DFT results

Calculations on a Se dopant on an I site (SeI) (2-fold site) in Cd₃SbClI₂ [Pm, #6] (substitution level 1/8) with PET-OMAD-S (machine-learned potential) (remark: doubtful: it relaxed to a cell whose proportions differ from the given one's by over 8%) yield a substitution energy of 1.13 eV. Calculations on Ti₈Nb [I4/mmm, #139] with DFT-PBEsol yield a density of states within about 0.2 eV of the Fermi level of 1.603 states/eV per atom.